Within r2SCAN+D3(BJ), the V_Te× defect (site 2 of 2) in Pt3SeS3Te2 (P3m1, trigonal) (36-atom supercell, referenced to the pure elements) is found to have a defect formation energy of 1.7 eV. Within PBEsol, Zr3Ti3Ge2Si (P31m, trigonal) is found to have a density of states within about 0.4 eV of the Fermi level of 0.733 states/eV per atom. Within r2SCAN, the Al_Co× defect (site 2 of 2) in TaCo6Al intermetallic (P-6m2, hexagonal) (24-atom host supercell) is found to have a mean outward shift of the defect site's first shell of neighbours of 0.037 Å and a largest shift of a host atom of 0.218 Å. A 2D sheet of Bi4Sb2Se4Te5 (Cm, monoclinic) (layer number N = 1) was studied in r2SCAN+rVV10 (remark: doubtful: it includes the strain energy of another functional's geometry), where its energy of formation equals -0.2 eV/atom. Co2N (cobalt nitride) (P-31m, trigonal) was studied in r2SCAN, where its density of states within about 0.2 eV of the Fermi level equals 0.898 states/eV per atom. Within PET-OMat-S (machine-learned potential), MoMnGaC (molybdenum manganese gallium carbide) (P-3m1, trigonal) is found to have an elastic constant C44 of 108.2 GPa, a Poisson's ratio (Hill average) of 0.293, a longitudinal speed of sound in a polycrystal of 6.149 km/s, a transverse speed of sound in a polycrystal of 3.325 km/s and an elastic Debye temperature of 478.6 K. A (110) slab of W4Mo5 intermetallic (I4/mmm, tetragonal) (13.3 Å thick film) was studied in HSE06 (remark: doubtful: it includes the strain energy of another functional's geometry), where its surface energy equals 3.4 J/m2. Within r2SCAN+D3(BJ)+SOC, the Ge_S defect (site 3 of 4) in 6R-TaS2 (R3m, rhombohedral) (1/16 substitution) is found to have a density of states within about 0.4 eV of the Fermi level of 0.472 states/eV per atom. A (10-10) slab of V3Mo3Si2 (vanadium molybdenum silicide) (R32, rhombohedral) (9.7 Å thick film) was studied in r2SCAN, where its mean distance to the nearest neighbour equals 2.423 Å, its distance between the film's outermost nuclei equals 8.347 Å and its shortest distance between two atoms equals 2.299 Å. Within PBEsol, InAlGa3P3As2 (Cm, monoclinic) is found to have a volume of 22 Å³/atom. Within optB88-vdW, a (010) slab of Sc4FeTe (scandium iron telluride) (C2/c, monoclinic) (12.1 Å thick film) is found to have a work function of 2.5 eV. Within MS0, a thin (10-10)-oriented layer of CuIn intermetallic (ca. 11 Å thick, outermost indium exchanged for gold) is found to have a work function of 4.6 eV. Hf2ZrS4Te2 (C2/m, monoclinic) was studied in HSE12s+SOC, where its calculated smallest direct gap equals 0.657 eV. The C_i× defect in RuPt4Pd3 intermetallic (I4/mmm, tetragonal) (32-atom host supercell) was studied in HSE06, where its density of states within about 0.4 eV of the Fermi level equals 0.963 states/eV per atom. Within HISS, a (110) slab of SrCa2Au3 intermetallic (P4/mmm, tetragonal) (10.3 Å thick film) is found to have a density of states within about 0.2 eV of the Fermi level of 0.570 states/eV per atom. A sheet of In2SSe2 (C2/m) (2 layers) was studied in LDA, where its cleavage energy equals 0.2 J/m2. Cr2ZrS4 (C2/m) was studied in PBEsol+DMFT, where its largest lasting moment of a d shell in the paramagnet equals 3.097 μB and its largest instantaneous moment of a d shell equals 3.360 μB. Within r2SCAN+rVV10, the InAlPAs(100) surface (Pmn21, orthorhombic) (8.2 Å thick film) is found to have an ionization energy of 5.7 eV. Within r2SCAN, a neutral Ni vacancy (site 2 of 3) in Ni3Au3InSn5 (P3m1) (36-atom cell, from the pure elements) is found to have a defect formation energy of 0.7 eV. Within HSE06+D3(BJ), TaNb5C3Se6 (Cm) is found to have a volume of 16 Å³/atom. Within PBEsol, a thin (110)-oriented layer of MnAl4 intermetallic (~9 Å thick ({210} of the parent cubic lattice), outermost Al replaced by Tl) is found to have a density of states within about 0.2 eV of the Fermi level of 0.554 states/eV per atom, a spin polarisation near the Fermi level of -12.95 % and a largest spin moment on one atom of 1.835 μB. Within SCAN+rVV10, the Pb2OF2(100) surface (P42/nmc, tetragonal) (16.3 Å thick film) is found to have a calculated smallest direct gap of 3.500 eV. Within AM05, the (100) surface of Tl5Br4I (C2/m) (20.3 Å film) is found to have an electron affinity of 2.8 eV. A (110) slab of MgLa2Zn intermetallic (Fm-3m, cubic) (8.0 Å thick film) was studied in PBEsol, where its work function equals 3.3 eV. A (010) slab of Ag2In intermetallic (Pnma, orthorhombic) (8.4 Å thick film) was studied in HISS (remark: doubtful), where its density of states within about 0.2 eV of the Fermi level equals 0.260 states/eV per atom. The Si_Ga defect in θ-CuGa2 (x_Si = 25%) was studied in PBEsol, where its density of states within about 0.4 eV of the Fermi level equals 0.265 states/eV per atom. Within HSEsol, a (001) slab of Hf2Sb (hafnium antimonide) (I4/mmm, tetragonal) (14.2 Å thick film) (remark: doubtful: it includes the strain energy of another functional's geometry) is found to have a surface energy of 2.7 J/m2. CaInVF6 (calcium indium vanadium fluoride) (P312, trigonal) was studied in CAM-B3LYP (remark: doubtful), where its calculated widest gap near the Fermi level equals 6.601 eV. Rh4CoNi5 intermetallic (C2/m, monoclinic) was studied in PBEsol, where its lowest optical phonon at the zone centre (negative if imaginary) equals 111.2 cm⁻¹. Within PBEsol, a (010) slab of Rb2MgZn2Se4 (rubidium magnesium zinc selenide) (C2/m, monoclinic) (4.0 Å thick film) is found to have a surface energy of 0.4 J/m2. The O_i× defect in Ga6NP5 (C222, orthorhombic) (24-atom supercell, referenced to the pure elements) was studied in PBEsol, where its defect formation energy equals -1.4 eV. A (100) slab of CaZrV2O8 (calcium zirconium vanadium oxide) (I-4m2, tetragonal) (3.5 Å thick film) was studied in HSE06, where its ionization energy equals 8.2 eV.